Calculated properties

phonons alone in r2SCAN, at 300 K run on trigonal NaSc4B4O2N in P-3m1, spin-orbit: if heavy finished: r2SCAN electron-phonon resistivity at 300 K, SOC-corrected where applicable = 65.56 μΩ cm, r2SCAN electron mean free path at 300 K, including any spin-orbit correction = 5.0 nm
HSE06 run on orthorhombic KInSb3P in Pnma finished: theoretical VBM–CBM gap = 0.16 eV
r2SCAN run on tetragonal Nb8CuCd in P4mm finished: bulk modulus = 157 GPa
HSE06 run on orthorhombic TiPo2O6 in Aea2 (remark: without LO-TO splitting) finished: highest phonon wavenumber at q = 0 (without LO–TO splitting) = 775 cm^-1
r2SCAN run on (100) cubic AgSe surface in Pa-3 finished: γ_surf = 0.33 J/m2
Boltzmann equation in r2SCAN+rVV10 run on triclinic Pb4AsP3 in P-1 finished: coherence fraction κC/(κP + κC) at 300 K from r2SCAN BTE calculations = 4.66 %, max/min LTC anisotropy at 300 K (DFT-r2SCAN + BTE) = 2.09, minimum principal component of κph(300 K) from the BTE at the r²SCAN level = 0.79 W/(m·K), average relative linewidth ⟨Γ/ω⟩ at 300 K from the r2SCAN phonon Boltzmann equation = 1.73 %, BTE-calculated mean phonon thermal conductivity κph at 300 K using the r²SCAN functional = 1.30 W/(m·K)
r2SCAN+rVV10 run on CsBiO2 in C2/c finished: magnetization M = 0.00 Bohr magnetons per atom
r2SCAN run on tetragonal CrMnSi4 in P4/mmm finished: formation energy per atom = -0.23 eV/atom
r2SCAN run on tetragonal aluminum antimonate in P-421m finished: shear modulus of elasticity = 130 GPa, Young's modulus = 327 GPa
r2SCAN run on cubic Mg6AsP3 in Ia-3 finished: average volume per atom = 22.1 Å³/atom
r2SCAN run on (01-18) calcite-type gallium borate surface finished: γ_surf = 1.15 J/m2
r2SCAN run on (012) orthorhombic Nb3CN surface in Fddd finished: γ_surf = 2.27 J/m2
Eliashberg theory (on r2SCAN's linear response, with PBEsol's spin-orbit correction) run on hexagonal yttrium monotelluride in P63/mmc, spin-orbit: if heavy finished: superconducting Tc within the isotropic approximation to Eliashberg theory = 0.2 K, superconducting transition temperature from anisotropic Eliashberg theory in r2SCAN, including any correction for spin-orbit coupling = 0.2 K, electron-phonon coupling constant = 0.39, α²F-weighted log-average phonon energy from r2SCAN, including any correction for SOC = 10.9 meV, Sommerfeld coefficient γ (r2SCAN, SOC-corrected where applicable) = 4.17 mJ/(mol K²), London magnetic penetration depth of the defect-free crystal (r2SCAN plus any SOC correction) = 68 nm [measured: YTe (Fm-3m): superconducting temperature = 1.02 K]
r2SCAN run on Ti2WB4 in Imm2 finished: formation energy per atom = -0.93 eV/atom
r2SCAN run on Fe5SiB2 in I4/mcm finished: average volume per atom = 9.9 Å³/atom
r2SCAN+rVV10 run on monoclinic MnAlSi in C2/c finished: average volume per atom = 12.2 Å³/atom
r2SCAN run on orthorhombic Tl2Zn3Se4 in Pmc21 finished: bulk modulus = 36 GPa
r2SCAN+rVV10 run on monoclinic InAl4As5 in P21 finished: bulk modulus = 74 GPa
r2SCAN+D4 run on trigonal CdZrTe2I2 in P-3m1 finished: shear modulus of elasticity = 12 GPa, Young's modulus = 30 GPa
HSEsol run on Cs2SnI2Cl4 in I4/mmm (remark: without LO-TO splitting) finished: highest phonon wavenumber at q = 0 (without LO–TO splitting) = 292 cm^-1
r2SCAN run on (100) cubic platinum pernitride surface in Pa-3 finished: γ_surf = 2.39 J/m2
r2SCAN run on tetragonal YNiAl5 in P4/mmm finished: average volume per atom = 17.1 Å³/atom
r2SCAN run on monoclinic lutetium pyrogermanate in C2/m finished: bulk modulus = 142 GPa
r2SCAN run on Ba2Zn2ClF7 in P21/m, (001) surface finished: γ_surf = 0.49 J/m2